We ran HSE on FeCoGa (P-3m1) and found that its calculated bandgap energy is 0.00 eV.

When rock-salt TbAs is calculated with HSE (remark: 4f levels left out), the calculated bandgap energy is 0.00 eV.

We ran HSE on In6TeO12 (R-3) and found that its calculated bandgap energy is 2.87 eV.

We ran r²SCAN on TlPm(SeO4)2 (C2/m) (remark: 4f levels left out) and found that its calculated bandgap energy is 4.46 eV.

When Cs4KCuSb2 (R-3m) is calculated with HSE, the calculated bandgap energy is 1.26 eV.

We ran HSE on MgAu5Ga (P4/mmm) and found that its calculated bandgap energy is 0.00 eV.

We ran HSE on YScI6 (C2) and found that its calculated bandgap energy is 3.14 eV.

When C9H10ClNO3S (P-1) is calculated with HSE, the calculated bandgap energy is 4.72 eV.

When SrEr2Se4 (Pnma) is calculated with HSE (remark: 4f levels left out), the calculated bandgap energy is 2.16 eV.

When MnNiAs4 (P2/m) is calculated with r²SCAN, the calculated bandgap energy is 0.00 eV.

When BaPb2O2S (P21/m) is calculated with HSE, the calculated bandgap energy is 3.03 eV.

When SrBi2IrO6 (P21/c) is calculated with r²SCAN, the calculated bandgap energy is 0.36 eV.

We ran HSE on LaWO4F (C2/m) and found that its calculated bandgap energy is 5.98 eV.

When Cs2K2NaReO6 (C2/m) is calculated with HSE, the calculated bandgap energy is 3.44 eV.

When Rb3Li2NpCl9 (P-3m1) is calculated with r2SCAN+U, the calculated bandgap energy is 2.04 eV.

We ran HSE on MgCrN2 (Pna21) and found that its calculated bandgap energy is 0.77 eV.

We ran HSE on TaNiGa (F-43m) and found that its calculated bandgap energy is 0.46 eV.

When Co3TeO8 (P1) is calculated with HSE, the calculated bandgap energy is 1.22 eV.

When Pb2TiF8 (C2/m) is calculated with HSE, the calculated bandgap energy is 4.65 eV.

We ran HSE on Rb2Pt3Se4 (Fmmm) and found that its calculated bandgap energy is 1.86 eV.

We ran r²SCAN on AgGa2Al3 (C2/m) and found that its calculated bandgap energy is 0.00 eV.

When Li4MnTaO6 (C2) is calculated with HSE, the calculated bandgap energy is 2.63 eV.

We ran r²SCAN on Ba4CeRh3O12 (C2/m) and found that its calculated bandgap energy is 0.00 eV.

We ran r²SCAN on Pa4OsRh3 (Pmm2) and found that its calculated bandgap energy is 0.00 eV.

We ran r2SCAN+U on Co7(TeO3)4Br6 (C2/c) and found that its calculated bandgap energy is 2.88 eV.

When TaNi7As2 (I4/mmm) is calculated with r²SCAN, the calculated bandgap energy is 0.00 eV.

When Zr2Pd2CuAuIn2 (P-4m2) is calculated with r²SCAN, the calculated bandgap energy is 0.00 eV.

When Rb2Au2SeS (Amm2) is calculated with r2SCAN+rVV10, the calculated bandgap energy is 2.20 eV.

We ran r2SCAN+rVV10 on LaAg2SbSe4 (Imma) and found that its calculated bandgap energy is 0.36 eV.

When K3Mg2HgF9 (P-3m1) is calculated with HSE, the calculated bandgap energy is 5.55 eV.

When Hf2Ni2InSb (Pm) is calculated with r²SCAN, the calculated bandgap energy is 0.31 eV.

When ScAsS3 (Pnma) is calculated with GW (G0W0 from r2SCAN), the calculated bandgap energy is 1.80 eV.